{"compound": "bare RuAl(110)", "system": "surface Ru atom (bonded to 6 Al and 4 Ru, and to Cl and In of the adsorbate; 0.1 Å above the adsorbate-free surface's top heavy atom) beside reacted InCl3 (split into ClIn (on Ru) and 2 × Cl (on Al and Ru)), coverage 1.00 per nm²", "method": "RPBE ΔSCF on r2SCAN+rVV10 geometries", "remark": "its lab check passed, but had no case like this; other products may be lower", "EB(Ru 3d5/2) − EB(substrate Ru 3d5/2) [eV]": 0.12}